First-principles data

compound  space group  case  method  remark  result
Pb3 Se1 Te2 (001)  Immm, #71  d_slab = 20.1 Å  MGGAC  -  conduction band minimum below the vacuum level 4.3 eV
MgPtIn  F-43m  (110) surface, 6.7 Å film  mBEEF  doubtful  electronic density of states near the Fermi level (within about 0.2 eV) 0.464 states/eV per atom
CdCo2F6  P-31m  (10-11) surface, 13.2 Å film  r2SCAN+rVV10  -  ionisation energy 5.9 eV
Al4 As5 In4 N2 P1  Cm, #8  -  r²SCAN  -  electronic density of states near the Fermi level (within about 0.4 eV) 0.133 states/eV per atom; mixing enthalpy with respect to Amm2 In2Al2NAs3 and Amm2 In2Al2NP3 3.538 meV atom⁻¹
cinnabar-type mercuric selenide  -  Se-site C, 1/12 substitution  SevenNet-l3i5+D3(BJ) (machine-learned potential)  -  substitution energy E_sub 4.2 eV
In4 Mg1 N8 Si2 Zn1  Amm2, #38  -  GGA-PBEsol  -  electron band mass 0.16 m_0
arsenopyrite-type iridium pernitride  -  -  LDA  -  ΔE_f -0.4 eV atom⁻¹
Ge1 Ni3 S2 Se2  C2, #5  -  BEEF-vdW  -  electronic density of states near the Fermi level (within about 0.4 eV) 0.795 states/eV per atom
Ag1 Bi1 Sn1 (11-20)  R-3m, #166  d_slab = 9.0 Å  r²SCAN  -  E_surf 0.5 J/m^2
Mn2 Si1 Ta1  Fm-3m, #225  Si-site Zn, 1/8 substitution  HSE  doubtful: the cells may be in different spin or electronic states, so their differences needn't come from the stated change  electronic density of states near the Fermi level (within about 0.4 eV) 0.252 states/eV per atom; maximum site-projected spin moment 0.962 μB
Rb2AgCoCl6  Fm-3m  O substituting for Cl, 1 in 24  r²SCAN  doubtful: the cells may be in different spin or electronic states, so their differences needn't come from the stated change  lattice constant a 9.972 angstrom; relative change in mean atomic volume 2.238 %
Ca1 Ni1 Sb2 (100)  P4/nmm, #129  d_slab = 4.3 Å  r2SCAN+rVV10  doubtful  electronic density of states near the Fermi level (within about 0.2 eV) 0.553 states/eV per atom
Mg2Rh  I4/mcm  -  r²SCAN  -  electronic density of states near the Fermi level (within about 0.4 eV) 0.392 states/eV per atom
K1 Nb3 O9 Rb2  P3m1, #156  -  GGA-PBEsol  doubtful  directional harmonic mean hole mass ⟨1/m_h*⟩⁻¹ 1.685 m_0
As3 Cs1 Mg4  P4/mmm, #123  As-site S (8-fold site), 1/12 substitution  LDA  doubtful  net spin magnetic moment per cell 0.003 μB; maximum site-projected spin moment 0.000 μB
thortveitite-type Sc2Ge2O7  C2/m  Cu substituting for Ge, 16.7% Cu  GGA-PBEsol  -  net spin magnetic moment per cell 1 μB; maximum site-projected spin moment 0.333 μB
Ir3 Pt3 Ti2  Pmmm, #47  neutral Ti vacancy, 32-site supercell, all Δμ = 0 relative to the elemental phases  HSE  doubtful: it includes the strain energy of another functional's geometry  energy of formation 5.0 eV
ordered ScAs0.25Sb0.75  Cmmm, #65  neutral H in an interstitial position, 32-site supercell, all Δμ = 0 relative to the elemental phases  PET-OMat-S (machine-learned potential)  -  energy of formation 0.8 eV
BiTeO4  C2  Ge substituting for Bi (site 3 of 3), 1 in 4  HSE03  doubtful  theoretical largest eigenvalue gap in the neighborhood of the Fermi level 0.985 eV
Cu1 Mg7 O8  P4/mmm, #123  neutral Mg-on-Cu antisite defect, cell size N_atoms = 64  vdW-DF3-opt2  -  electronic density of states near the Fermi level (within about 0.4 eV) 0.147 states/eV per atom
Ca1 Mn1 Se3 Sr1  Cmcm, #63  -  r²SCAN  not the ground state  maximum site-projected spin moment 4.327 μB
InBi  P4/nmm  Lu substituting for In, 25% Lu  HSE12s  doubtful: it relaxed to a cell whose proportions differ from the given one's by over 8%  electronic density of states near the Fermi level (within about 0.4 eV) 0.279 states/eV per atom
C1 Hf1 Te1 Zr1 (11-20)  P-3m1, #164  d_slab = 8.7 Å  HSE  -  theoretical VBM–CBM gap 0.0 eV
Al5 As7 Ga2  Cm, #8  -  LDA  -  theoretical largest eigenvalue gap in the neighborhood of the Fermi level 1.440 eV; theoretical gap between the highest occupied and lowest unoccupied levels 1.440 eV